{"compound": "eta-Mn₃N₂", "system": "(101) surface plane, 8.2 Å slab", "method": "r²SCAN", "remark": "not the ground state", "net magnetic moment μ [Bohr magnetons per atom]": 2.08}
{"compound": "HfTiAu₂", "space_group": "C2/m, no. 12", "method": "HSE", "net magnetic moment μ [Bohr magnetons per atom]": 0.41}
{"compound": "VS", "space_group": "P-6m2", "system": "(11-20) surface, 9.3 Å film", "method": "r²SCAN", "remark": "doubtful", "net magnetic moment μ [Bohr magnetons per atom]": 0.28}
{"compound": "Ir₆NiGa₅", "system": "(001) slab, ~13 Å thick ({110} of the parent cubic lattice), outermost Ga replaced by Cd", "method": "HSE", "net magnetic moment μ [Bohr magnetons per atom]": 0.22}
{"compound": "Co₅NiPt₂", "space_group": "Amm2, no. 38", "method": "r²SCAN", "net magnetic moment μ [Bohr magnetons per atom]": 1.39}
{"compound": "MgCr₅Se₈", "space_group": "F4̄3m, no. 216", "method": "HSE", "net magnetic moment μ [Bohr magnetons per atom]": 1.14}
{"compound": "Ta₃NbCo₈", "space_group": "Imm2, no. 44", "method": "r²SCAN", "net magnetic moment μ [Bohr magnetons per atom]": 1.12}
{"compound": "Mo₃PdSe₈", "space_group": "R3̄, no. 148", "method": "r2SCAN+SOC", "net magnetic moment μ [Bohr magnetons per atom]": 0.34}
{"compound": "Zr₃Mn₂Zn", "space_group": "P4/mmm, no. 123", "system": "(101) surface plane, 12.1 Å slab", "method": "GAM", "net magnetic moment μ [Bohr magnetons per atom]": 0.49}
{"compound": "Ni₈Al", "space_group": "I4/mmm, no. 139", "system": "(001) surface plane, 5.2 Å slab", "method": "GGA-PBEsol", "net magnetic moment μ [Bohr magnetons per atom]": 0.45}
{"compound": "Mn₂Fe₂PdNi₃", "space_group": "P4/mmm, no. 123", "method": "GGA-PBEsol", "net magnetic moment μ [Bohr magnetons per atom]": 1.84}
{"compound": "RbCuMnTe₂", "space_group": "F222, no. 22", "method": "HSEsol", "net magnetic moment μ [Bohr magnetons per atom]": 1.00}
{"compound": "MgGdAg", "space_group": "P6̄2m, no. 189", "system": "(101̄0) surface plane, 13.2 Å slab", "method": "r²SCAN", "remark": "not the ground state", "net magnetic moment μ [Bohr magnetons per atom]": 2.75}
{"compound": "MnBiS2Cl", "space_group": "Pnma", "method": "GGA-PBEsol", "remark": "not the ground state", "net magnetic moment μ [Bohr magnetons per atom]": 1.00}
{"compound": "ThCr2Si2-type ErFe₂Ge₂", "space_group": "I4/mmm, no. 139", "method": "r²SCAN", "net magnetic moment μ [Bohr magnetons per atom]": 1.47}
{"compound": "Fe₇Co₂", "space_group": "P3̄m1, no. 164", "system": "(101̄0) surface plane, 10.3 Å slab", "method": "DFT-LDA", "net magnetic moment μ [Bohr magnetons per atom]": 2.32}
{"compound": "IrCo₃Ni₂", "space_group": "P3m1, no. 156", "method": "HSE", "remark": "doubtful: the run may have ended in a false, metastable or unconverged electronic or spin state", "net magnetic moment μ [Bohr magnetons per atom]": 1.39}
{"compound": "L12 Ni₃Fe", "space_group": "Pm3̄m, no. 221", "method": "HSE", "net magnetic moment μ [Bohr magnetons per atom]": 1.51, "experiment": "saturation moment per atom 1.2 μB (Cu3Au type, ordered, approximate)"}
{"compound": "Ni₈Cu", "space_group": "I4/mmm, no. 139", "method": "GGA-PBEsol", "net magnetic moment μ [Bohr magnetons per atom]": 0.52}
{"compound": "MgCr₅TeSe₇", "space_group": "R3m, no. 160", "method": "OFR2", "net magnetic moment μ [Bohr magnetons per atom]": 1.14}
{"compound": "RhCo₂Ni₂Al₅", "space_group": "P4/mmm, no. 123", "system": "(101) surface plane, 5.6 Å slab", "method": "HSE", "net magnetic moment μ [Bohr magnetons per atom]": 0.33}
{"compound": "CeCoSb2", "space_group": "P4/nmm", "system": "(101) surface, 7.8 Å film", "method": "GGA-PBEsol", "net magnetic moment μ [Bohr magnetons per atom]": 0.15}
{"compound": "MgMnSTe", "space_group": "Pmc2₁, no. 26", "method": "GGA-PBEsol", "net magnetic moment μ [Bohr magnetons per atom]": 1.25}
{"compound": "InMnF₃", "space_group": "Ama2, no. 40", "method": "optB88-vdW", "remark": "not the ground state", "net magnetic moment μ [Bohr magnetons per atom]": 1.00}